First-principles data

Co2ZrSi2 (I4/mmm, No. 139) (-3% biaxial strain in the (110) plane) was studied in PBE, where its theoretical band gap equals 0.00 eV. Within PBEsol+D3, Al4PAs3 (Amm2, No. 38) is found to have a theoretical band gap of 1.21 eV.